DFT results

Na$_2$SrThS$_4$ in P2/m, No. 10; r2SCAN+rVV10; formation energy -2.03 eV/atom
C15H9Br2NO3 in P-1; r2SCAN+rVV10; per-atom electron population of the occupied C(2p) states 2.7; occupied C 2p band center relative to the valence band maximum -4.87 eV; per-atom electron population of the occupied H(1s) states 0.7; occupied H 1s band center relative to the valence band maximum -5.67 eV; per-atom electron population of the occupied O(2p) states 4.3; occupied O 2p band center relative to the valence band maximum -4.09 eV
Tl$_2$PbHgCl$_6$ in R3, No. 146; HSE06; computed electronic band gap 2.76 eV
C12H20MnN6O8S2 in C2/m; r2SCAN+rVV10; per-atom electron population of the occupied N(2p) states 2.7; occupied N 2p band center relative to the valence band maximum -6.49 eV; per-atom electron population of the occupied H(1s) states 0.5; occupied H 1s band center relative to the valence band maximum -7.57 eV; per-atom electron population of the occupied S(3p) states 4.3; occupied S 3p band center relative to the valence band maximum -2.78 eV
NiMn$_4$O$_8$ in C2/m, No. 12; r2SCAN; average spin moment m$_s$ per Ni site including the moments it induces 1.79 μ_B
K$_2$NbF$_6$ in P4$_2$/mnm, No. 136; r2SCAN shifted to the HSE06 gap; ordinary refractive index at 589 nm 1.42; refractive index for 589 nm light polarised parallel to the c-axis 1.43
Zr$_4$N$_5$ in I4/m, No. 87; r2SCAN; perceptual lightness L* 58; CIELAB a* -6; CIELAB b* -11; chroma in the CIE L*a*b* colour space 12
BiMgO3 in R3; GW (G0W0@r2SCAN); computed electronic band gap 2.36 eV
Pb$_3$O$_2$(OH)Cl in Pmc2$_1$, No. 26; r2SCAN+rVV10; d$_{NN}$(O–H) 0.97 angstrom; d$_{NN}$(Pb–O) 2.19 angstrom; d$_{NN}$(H–Cl) 2.21 angstrom
CaPO$_3$F·2H$_2$O in P$\bar{1}$, No. 2; r2SCAN+rVV10; mean Bader basin volume V$_{Bader}$ of Ca 11.6 Å³; mean Bader basin volume V$_{Bader}$ of H 1.8 Å³; mean Bader basin volume V$_{Bader}$ of P 2.8 Å³; mean Bader basin volume V$_{Bader}$ of O 16.4 Å³; mean Bader basin volume V$_{Bader}$ of F 15.0 Å³
MgHfAu$_2$ in P4/mmm, No. 123; r2SCAN; interband part of Im ε(ω) at a photon energy of 3 eV 7.5; interband part of Im ε(ω) at a photon energy of 5 eV 8.1
MgZr$_6$Zn in Pm$\bar{3}$, No. 200; r2SCAN; interband part of Im ε(ω) at a photon energy of 3 eV 10; interband part of Im ε(ω) at a photon energy of 5 eV 6.2